Within PBEsol+DMFT, Co3Al2B2 (Cmmm) is found to have a largest lasting moment of a d shell in the paramagnet of 0.210 μB, a largest instantaneous moment of a d shell of 1.381 μB and a mass enhancement of the quasiparticles of 1.357.
Mo1 Nb1 S6 V1 (No. 8) (under biaxial strain of +2% in the (001) plane) was studied in PBEsol+DMFT, where its largest lasting moment of a d shell in the paramagnet equals 0.398 μB, its largest instantaneous moment of a d shell equals 1.801 μB and its mass enhancement of the quasiparticles equals 1.305.
Heusler HfNi2Al was studied in PBEsol+DMFT, where its largest lasting moment of a d shell in the paramagnet equals 0.088 μB, its largest instantaneous moment of a d shell equals 1.014 μB and its mass enhancement of the quasiparticles equals 1.230.
As3 Ca1 P1 Pd2 (No. 44) was studied in PBEsol+DMFT, where its largest lasting moment of a d shell in the paramagnet equals 0.010 μB, its largest instantaneous moment of a d shell equals 0.704 μB and its mass enhancement of the quasiparticles equals 1.017.
Within PBEsol+DMFT, Ge1 Mo1 Y1 (No. 129) is found to have a largest lasting moment of a d shell in the paramagnet of 0.074 μB, a largest instantaneous moment of a d shell of 1.747 μB and a mass enhancement of the quasiparticles of 1.037.
ilmenite-type NaMnCl3 (+3% biaxial strain parallel to (11-20), zero out-of-plane strain) was studied in PBEsol+DMFT, where its largest lasting moment of a d shell in the paramagnet equals 4.889 μB and its largest instantaneous moment of a d shell equals 4.899 μB.
Nb1 Ta4 W1 (No. 12) was studied in PBEsol+DMFT, where its largest lasting moment of a d shell in the paramagnet equals 0.109 μB, its largest instantaneous moment of a d shell equals 1.727 μB and its mass enhancement of the quasiparticles equals 1.024.
Ga1 Nd2 Ni2 (No. 71) was studied in PBEsol+DMFT, where its largest lasting moment of a d shell in the paramagnet equals 0.050 μB, its largest instantaneous moment of a d shell equals 1.012 μB and its mass enhancement of the quasiparticles equals 1.122.
Within PBEsol+DMFT, Mo1 V6 W3 (No. 38) (constrained to the Nb6MoW3 lattice) is found to have a largest lasting moment of a d shell in the paramagnet of 0.454 μB, a largest instantaneous moment of a d shell of 1.976 μB and a mass enhancement of the quasiparticles of 1.319.
Within PBEsol+DMFT, IrRhHgGa (F-43m) is found to have a largest lasting moment of a d shell in the paramagnet of 0.064 μB, a largest instantaneous moment of a d shell of 1.151 μB and a mass enhancement of the quasiparticles of 1.080.
Within PBEsol+DMFT, MnMo3S8 (R-3m) is found to have a largest lasting moment of a d shell in the paramagnet of 2.614 μB and a largest instantaneous moment of a d shell of 3.001 μB.
Co3 Fe2 Ge1 (No. 164) (under uniaxial strain of -3% in the [0001] direction) was studied in PBEsol+DMFT, where its largest lasting moment of a d shell in the paramagnet equals 2.547 μB and its largest instantaneous moment of a d shell equals 2.756 μB.
Within PBEsol+DMFT, C4 V3 Zr1 (No. 221) is found to have a largest lasting moment of a d shell in the paramagnet of 0.172 μB, a largest instantaneous moment of a d shell of 1.739 μB and a mass enhancement of the quasiparticles of 1.188.
Within PBEsol+DMFT, Heusler MnCo2Sb (Fm-3m) is found to have a largest lasting moment of a d shell in the paramagnet of 3.601 μB and a largest instantaneous moment of a d shell of 3.736 μB.
Au1 Ni1 Pb2 (No. 164) (under biaxial strain of -2.4% in the (10-10) plane) was studied in PBEsol+DMFT, where its largest lasting moment of a d shell in the paramagnet equals 0.098 μB, its largest instantaneous moment of a d shell equals 0.971 μB and its mass enhancement of the quasiparticles equals 1.201.
Cu1 Ni1 Sb2 Sr2 (No. 187) (under biaxial strain of +2.4% in the (0001) plane) was studied in PBEsol+DMFT, where its largest lasting moment of a d shell in the paramagnet equals 0.502 μB, its largest instantaneous moment of a d shell equals 0.970 μB and its mass enhancement of the quasiparticles equals 2.506.